formula, symmetry, system, theory, result
YScInN3, P4/nmm, -, r2SCAN+rVV10, average volume per atom 13 Å³ per atom
RbGaP, C2/m, "(010) surface, 5.9 Å film", r²SCAN, IP 2.7 eV